At the MACE-MPA-0 (machine-learned potential) level, a neutral Si vacancy (VSi) (site 2 of 2) in Pd6GeSi2 (P3) (27-atom cell, from the pure elements) shows a defect formation enthalpy ΔHf of 2.39 eV. At the GGA-PBE level, a neutral N interstitial (N_i) in Nb2InC MAX phase (P63/mmc) (32-atom cell, from the pure elements) shows a defect formation enthalpy ΔHf of 1.27 eV. According to LDA, a neutral Sc vacancy (site 2 of 2) in Sc3InN4 (Cmmm) (32-atom cell, from the pure elements) (remark: doubtful: it includes the strain energy of another functional's geometry) has a defect formation enthalpy ΔHf of 10.09 eV. According to r²SCAN, a neutral C vacancy (VC) in zinc blende TiC (F-43m) (32-atom cell, Ti-rich) (remark: doubtful: it includes the strain energy of another functional's geometry) has a defect formation enthalpy ΔHf of 0.41 eV. At the PET-OMat-S (machine-learned potential) level, a neutral Li interstitial in zinc-blende AlAs (F-43m) (32-atom cell, As-rich) shows a defect formation enthalpy ΔHf of -0.26 eV. According to PBE+D3(BJ), a neutral Li interstitial (Li_i) in AlCl3 (C2/m) (under +2.4% of biaxial strain in the (001) plane, 32-atom cell, Cl-rich) has a defect formation enthalpy ΔHf of 0.43 eV. At the SevenNet-l3i5 (machine-learned potential) level, a neutral Ga vacancy in a sheet of GaS (36-atom cell, Ga-rich) shows a defect formation enthalpy ΔHf of 2.82 eV. At the GGA-PBE level, a neutral Al vacancy (VAl) (next to 1 As and 3 Sb) in ordered AlAs0.5Sb0.5 (R3m) (28-atom cell, from the pure elements) (remark: doubtful) shows a defect formation enthalpy ΔHf of 2.23 eV. At the PET-OMat-S (machine-learned potential) level, a neutral N vacancy (site 2 of 6) in In3GaAl2N6 (P3m1) (36-atom cell, from the pure elements) shows a defect formation enthalpy ΔHf of 3.03 eV. At the AM05 level, a neutral Ge vacancy (VGe) in ordered Ge0.5Sn0.5O2 (Cmmm) (24-atom cell, from the pure elements) (remark: doubtful: it includes the strain energy of another functional's geometry) shows a defect formation enthalpy ΔHf of 11.65 eV. According to GGA-PBE, a neutral Ag antisite on the Cu site (AgCu) (next to 2 Ag, 7 Al and 3 Cu) in AgCu4Al5 (Cm) (30-atom cell, from the pure elements) (remark: doubtful: it includes the strain energy of another functional's geometry) has a defect formation enthalpy ΔHf of 0.76 eV. At the SevenNet-0 (machine-learned potential) level, a neutral Pt-on-Ru antisite in RuPt4 (I4/mmm) (25-atom cell, Pt-rich) shows a defect formation enthalpy ΔHf of 0.22 eV. At the LDA level, a neutral Sn vacancy (site 1 of 3) in Sn3Ge3N8 (Pm) (28-atom cell, from the pure elements) (remark: doubtful: it includes the strain energy of another functional's geometry) shows a defect formation enthalpy ΔHf of 8.40 eV. According to MACE-MPA-0 (machine-learned potential), a neutral Se-on-Te antisite in a sheet of WSeTe (under +1.2% of biaxial strain in its plane, 36-atom cell, from the pure elements) has a defect formation enthalpy ΔHf of -1.23 eV. At the MACE-MPA-0 (machine-learned potential) level, a neutral Cu vacancy (VCu) (site 2 of 3) in SnCuO2 (Pm) (24-atom cell, from the pure elements) shows a defect formation enthalpy ΔHf of 1.18 eV. According to r²SCAN, a neutral Ge antisite on the Si site (GeSi) (site 1 of 5) in Si5C3Ge2 (Cm) (30-atom cell, from the pure elements) has a defect formation enthalpy ΔHf of 0.58 eV. According to WC, a neutral In vacancy (VIn) in ordered In0.5Ga0.5P (P3m1) (36-atom cell, from the pure elements) (remark: doubtful: it includes the strain energy of another functional's geometry) has a defect formation enthalpy ΔHf of 3.62 eV. At the SevenNet-l3i5+D3(BJ) (machine-learned potential) level, a neutral W vacancy (VW) in ordered Mo0.5W0.5S0.5Se1.5 (P3m1) (24-atom cell, from the pure elements) shows a defect formation enthalpy ΔHf of 3.01 eV. According to GGA-PBE, a neutral Hf vacancy (VHf) (site 1 of 2) in ordered Hf0.75Zr0.25O2 (I-42m) (24-atom cell, from the pure elements) has a defect formation enthalpy ΔHf of 15.94 eV. According to r²SCAN, a neutral Cd vacancy (VCd) in KCdSb (P4/nmm) (24-atom cell, from the pure elements) has a defect formation enthalpy ΔHf of 1.38 eV. According to MACE-MPA-0 (machine-learned potential), a neutral Ni vacancy (VNi) (next to 3 Au, 2 Bi, 3 In and 3 Ni) in Ni2AuInBi (P3m1) (30-atom cell, from the pure elements) has a defect formation enthalpy ΔHf of -0.21 eV. At the MACE-MPA-0+D3(BJ) (machine-learned potential) level, a neutral B vacancy in wurtzite BAs (P63mc) (36-atom cell, B-rich) shows a defect formation enthalpy ΔHf of 1.64 eV. According to PET-OMAD-S (machine-learned potential), a neutral Sn vacancy (VSn) (3-fold site) in Sn4As3 (R-3m) (28-atom cell, Sn-rich) has a defect formation enthalpy ΔHf of 1.06 eV. According to r²SCAN+D4, neutral interstitial Al (Al_i) in ordered AlTe0.5Se0.5 (R3m) (52-atom cell, from the pure elements) (remark: doubtful: it includes the strain energy of another functional's geometry) has a defect formation enthalpy ΔHf of 2.18 eV. At the r²SCAN level, a neutral Na vacancy (VNa) (4-fold site) in Na3BN2 (P21/c) (24-atom cell, from the pure elements) shows a defect formation enthalpy ΔHf of 2.74 eV. According to LDA, a neutral S antisite on the Pb site (SPb) in rock salt PbS (32-atom cell, S-rich) (remark: doubtful) has a defect formation enthalpy ΔHf of 1.51 eV. At the GGA-PBE level, a neutral Br vacancy (VBr) in B1 NaBr (32-atom cell, Na-rich) shows a defect formation enthalpy ΔHf of 0.87 eV. At the PET-OMat-S+D3(BJ) (machine-learned potential) level, a neutral Mg vacancy (site 2 of 2) in Mg3Zn2O5 (R-3m) (40-atom cell, from the pure elements) shows a defect formation enthalpy ΔHf of 7.68 eV. At the r²SCAN level, a neutral Se antisite on the Mg site (SeMg) in ordered Mg0.5Cd0.5Se (R3m) (28-atom cell, from the pure elements) shows a defect formation enthalpy ΔHf of 4.59 eV. According to LDA, a neutral In vacancy (VIn) (4-fold site) in a sheet of ZnIn2S4 (28-atom cell, from the pure elements) has a defect formation enthalpy ΔHf of 3.28 eV. At the r²SCAN level, a neutral In vacancy (VIn) in ordered In0.5Al0.5Sb (P3m1) (36-atom cell, from the pure elements) (remark: doubtful: it includes the strain energy of another functional's geometry) shows a defect formation enthalpy ΔHf of 2.42 eV. At the SevenNet-l3i5+D3(BJ) (machine-learned potential) level, a neutral N vacancy (VN) (next to 3 Si) in Hf3Si3N8 (R3) (28-atom cell, from the pure elements) shows a defect formation enthalpy ΔHf of 4.38 eV.